Within DFT-PBEsol, the (110) surface of HfTiCoIn (space group P4mm) (4.2 Å film) is found to have an E_surf of 1.48 J/m2.
Within DFT-HSE06, PdTe(11-20) (space group R3m, No. 160) (5.5 Å thick film) (remark: doubtful: it includes the strain energy of another functional's geometry) is found to have an E_surf of 0.38 J/m2.
Within PET-OMAD-S (machine-learned potential), BaMg5Au2(100) (space group Immm, No. 71) (10.8 Å thick film) is found to have an E_surf of 0.70 J/m2.
ScPd3Au3(10-11) (space group R-3, No. 148) (11.8 Å thick film) was studied in DFT (LDA) (remark: doubtful: it includes the strain energy of another functional's geometry), where its E_surf equals 1.91 J/m2.
CaBi2F8(101) (space group I4/mmm, No. 139) (10.0 Å thick film) was studied in PBEsol+D3(BJ) (remark: doubtful: it includes the strain energy of another functional's geometry), where its E_surf equals 0.47 J/m2.
CaYPt2(110) (space group Fm-3m, No. 225) (7.3 Å thick film) was studied in HSEsol (remark: doubtful: it includes the strain energy of another functional's geometry), where its E_surf equals 1.06 J/m2.
Within DFT-HSE06, CsZnInCl6(11-20) (space group P312, No. 149) (6.5 Å thick film) is found to have an E_surf of 0.04 J/m2.
Within HSE12s, V5Cr4Zn(101) (space group P4/mmm, No. 123) (8.6 Å thick film) (remark: doubtful: it includes the strain energy of another functional's geometry) is found to have an E_surf of 2.98 J/m2.
Within DFT-r2SCAN, Fe4Pt5(110) (space group I4/mmm, No. 139) (17.0 Å thick film) is found to have an E_surf of 2.31 J/m2.
ordered Hf0.2Ti0.8N(110) (space group I4/mmm, No. 139) (6.4 Å thick film) was studied in DFT-r2SCAN, where its E_surf equals 1.45 J/m2.
Within PBEsol+SOC, Fe4ZnGa(010) (space group C2/m, No. 12) (4.0 Å thick film) (remark: doubtful: it includes the strain energy of another functional's geometry) is found to have an E_surf of 2.27 J/m2.
Within MACE-MPA-0 (machine-learned potential), PbSn4Se5(100) (space group C2/m, No. 12) (18.3 Å thick film) (remark: doubtful: the cells may differ in a second way, such as a distortion that only some of them made, so their differences needn't come from the stated change) is found to have an E_surf of 0.22 J/m2.
The (0001) surface of La2Pd6B (space group R-3m) (5.1 Å film) was studied in DFT-HSE06 (remark: doubtful: it includes the strain energy of another functional's geometry), where its E_surf equals 0.90 J/m2.
Within SCAN+rVV10, Pd7InSb2As2(100) (space group C2/m, No. 12) (8.1 Å thick film) (remark: doubtful: it includes the strain energy of another functional's geometry) is found to have an E_surf of 1.20 J/m2.
CaIr2B2(010) (space group Fddd, No. 70) (6.9 Å thick film) was studied in DFT-PBEsol, where its E_surf equals 2.11 J/m2.
ordered Cd0.2Zn0.8Se0.2Te0.8(100) (space group Imm2, No. 44) (6.4 Å thick film) was studied in r2SCAN+D3(BJ), where its E_surf equals 0.47 J/m2.
MoPt2Ag(110) (space group P4/mmm, No. 123) (3.9 Å thick film) was studied in r2SCAN+SOC, where its E_surf equals 2.10 J/m2.
Within r2SCAN-L, CaZnPb(10-10) (space group P63mc, No. 186) (12.2 Å thick film) (remark: doubtful: it includes the strain energy of another functional's geometry) is found to have an E_surf of 0.93 J/m2.
Rh2Sn3(11-20) (space group P63/mmc, No. 194) (8.3 Å thick film) was studied in HSE12s (remark: doubtful: it includes the strain energy of another functional's geometry), where its E_surf equals 1.21 J/m2.
Within DFT-PBEsol, Pt3Au(110) (space group P4/mmm, No. 123) (3.9 Å thick film) is found to have an E_surf of 2.04 J/m2.
Within PET-MAD-S 1.6 (machine-learned potential), the (10-10) surface of Ga5AlN3As3 (space group P31m) (10.7 Å film) is found to have an E_surf of -0.12 J/m2.
Hf2IrAl3(10-10) (space group P63/mmc, No. 194) (9.0 Å thick film) was studied in DFT-PBEsol, where its E_surf equals 1.82 J/m2.
Within vdW-DF-cx, RuPt(110) (space group P4/mmm, No. 123) (9.5 Å thick film) (remark: doubtful: it includes the strain energy of another functional's geometry) is found to have an E_surf of 2.98 J/m2.
Within vdW-DF-C09, the (001) surface of Mg2LaY2 (space group Cmcm) (5.5 Å film) (remark: doubtful: it includes the strain energy of another functional's geometry) is found to have an E_surf of 1.09 J/m2.